First-principles data

Calculations on C-site Y in 4H-silicon carbide (P6<sub>3</sub>mc, no. 186) (lattice site of multiplicity 2 and Wyckoff letter a, bonded to 4 Si, bond lengths averaging 1.89 Å) with DD-RSH-CAM yield a d<sub>NN</sub>(Y–C) at q = +5 of 2.47 Å, an off-center distance of the Y dopant, charge state +5 of 1.03 Å, a d<sub>NN</sub>(Y–C) at q = +4 of 2.46 Å, an off-center distance of the Y dopant, charge state +4 of 1.02 Å, a d<sub>NN</sub>(Y–Si) at q = +3 of 2.36 Å and an off-center distance of the Y dopant, charge state +3 of 1.01 Å. Calculations on Y at a substitutional site in diamond (carbon) with HSE06 yield a d<sub>NN</sub>(Y–C) at q = -1 of 1.95 Å and an off-center distance of the Y dopant, charge state -1 of 0.11 Å.